rutile TiO2, point defect Ga_Ti, charge 0, spin 1/2, about C1 symmetry, nucleus: O with 1 Ga at 2.04 Å and 2 Ti at 2.14 Å, with the most spin by hybrid DFT (HSE06) → net p spin on the atom (in its PAW sphere) 0.710 electrons
monoclinic HfO2 (space group P21/c), La on Hf's site next to a vacancy of O, charge -2, spin 1/2, on the O site with 3 Hf at a mean 2.08 Å, about C1 symmetry, nucleus: O with 4 Hf at 2.15 to 2.31 Å, 3.96 Å from the atom with the most spin by hybrid DFT (HSE06) → net p spin on the atom (in its PAW sphere) 0.007 electrons